Simulation summary

Calculations on the (10-14) surface of Bi3Sb4 (R-3m) with r²SCAN+D4 yield a γ_surf of 0.4 J m-2.
Calculations on the (001) facet of lithium indium phosphide (Li3InP2) (P42/nmc) with r²SCAN yield a γ_surf of 0.6 J m-2.
With r²SCAN+U, we obtain for the (001) facet of potassium cuprate(III) (Pmmm) a γ_surf of 0.4 J m-2.
Calculations on the (100) facet of SiTe2O8 (P21) with r²SCAN (remark: perhaps lowered by a distortion) yield a γ_surf of 0.9 J m-2.